{"formula": "F-terminated α-quartz SiO2(0001) (9.7 F/nm²)", "case": "etch step (*O)2SiF2 + CH3F(g) → (*O)SiF3 + *OCH3 (CH3F breaking the Si-O back bond), 1.44 nm² cell", "xc": "transition-state theory on HSE06-D3(BJ)//r²SCAN+rVV10", "remark": "r2SCAN+rVV10 missed its lab check on barriers", "log10 of the rate of crossing the barrier in s⁻¹ (from the gas at 1 Torr, per free site, 25 °C)": -46.8, "log10 of the rate of crossing the barrier in s⁻¹ (from the gas at 1 Torr, per free site, 250 °C)": -26.2, "log10 of the rate of crossing the barrier in s⁻¹ (from the gas at 1 Torr, per free site, 600 °C)": -15.0, "log10 of the rate constant of crossing the barrier in s⁻¹ (from the adsorbed state, 25 °C)": -38.9}
{"formula": "Cl-covered Si(001)-2×1, strained by −3.0% in its plane", "case": "reaction H(g) + Cl* → HCl(g) (abstraction by a radical) at a surface Si atom, 2.22 nm² cell", "xc": "transition-state theory on rev-vdW-DF2//r²SCAN+rVV10", "remark": "r2SCAN+rVV10 missed its lab check on barriers", "log10 of the rate of crossing the barrier in s⁻¹ (from the gas at 1 Torr, per free site, 400 °C)": 5.4, "log10 of the rate of crossing the barrier in s⁻¹ (from the gas at 1 Torr, per free site, 600 °C)": 5.5}